1. monoclinic Nb8Al [C2/m]: SevenNet-0 (machine-learned potential) incompressibility 159 GPa